Calculated properties

r2SCAN run on orthorhombic calcium ferrate(IV), (100) face, terminated by 2 O over Ca finished: sphere-integrated magnetisation of the outermost iron atoms = 2.84 μ_B
r2SCAN run on BaMn₂Ge₂ (barium manganese germanide) (#139), (101) face, terminated by half a plane of Ba over Mn finished: sphere-integrated magnetisation of the outermost manganese atoms = 4.02 μ_B
r2SCAN run on Ti-Au compound TiAu (#123), (001) face, terminated by half a plane of Au over Ti finished: sphere-integrated magnetisation of the outermost titanium atoms = 0.92 μ_B
r2SCAN run on cubic double perovskite barium magnesium rhenium oxide(110) slab, terminated by 2 O over Ba₂MgReO₂ finished: sphere-integrated magnetisation of the outermost rhenium atoms = 0.27 μ_B
r2SCAN run on YCo₄B₄ (yttrium cobalt boride) (#137), (101) face, terminated by half a plane of Y₂B₂ over Co, Co₂B₃, Co, Co, Co₂B₃, Co, Y₂B₂ and Co finished: sphere-integrated magnetisation of the outermost cobalt atoms = 0.93 μ_B
r2SCAN run on NiGaCr₄S₈ (nickel gallium chromium sulfide) (#216), (110) face, terminated by S (out of CrS₂) over CrS (out of CrS₂), NiGaCr₂S₄ and CrS₂ finished: sphere-integrated magnetisation of the outermost chromium atoms = 2.66 μ_B, sphere-integrated magnetisation of the outermost nickel atoms = 0.80 μ_B
r2SCAN+U run on MgAlCrO₄ spinel(110) slab (#74), terminated by half a plane of Mg over AlCrO₄ finished: sphere-integrated magnetisation of the outermost chromium atoms = 2.38 μ_B
r2SCAN run on MgRuO₄ (magnesium ruthenium oxide) (#13), (110) face, terminated by 4 O over Mg₂Ru₂ finished: sphere-integrated magnetisation of the outermost ruthenium atoms = 0.45 μ_B
r2SCAN run on Co-Ga-Al compound Co₂GaAl (#123), (111) face, terminated by Co₂GaAl over Co₂GaAl finished: sphere-integrated magnetisation of the outermost cobalt atoms = 1.31 μ_B
r2SCAN run on Co₄Si (cobalt silicide) (#87), (121) face, terminated by Co₄Si over Co₄Si finished: sphere-integrated magnetisation of the outermost cobalt atoms = 1.79 μ_B
r2SCAN run on CoNi4 (R-3m), (10-11) surface, ending in half a plane of Co over Ni finished: sphere-integrated magnetisation of the outermost cobalt atoms = 2.09 μ_B, sphere-integrated magnetisation of the outermost nickel atoms = 0.91 μ_B
r2SCAN+U run on Ca₃Fe₄V₆O₂₄ (calcium iron vanadium oxide) (#2), (010) face, terminated by O over FeO₂ finished: sphere-integrated magnetisation of the outermost iron atoms = 3.77 μ_B
r2SCAN run on Cr2B (Fddd), (111) surface, ending in Cr over 2 Cr finished: sphere-integrated magnetisation of the outermost chromium atoms = 3.01 μ_B
r2SCAN run on Fe-Pt compound FePt₂ (#63), (131) face, terminated by FePt₂ over FePt₂ finished: sphere-integrated magnetisation of the outermost platinum atoms = 0.34 μ_B, sphere-integrated magnetisation of the outermost iron atoms = 3.46 μ_B
r2SCAN+rVV10 run on C₈H₁₈Cu₃N₁₂O₆S₂(1-10) slab (#2), terminated by H (out of HN) over half a plane of H, N (out of HN) and H finished: sphere-integrated magnetisation of the outermost copper atoms = 0.61 μ_B
r2SCAN+U run on RbMnP₂O₇(100) slab (#14), terminated by O over PO and 2 O finished: sphere-integrated magnetisation of the outermost manganese atoms = 3.33 μ_B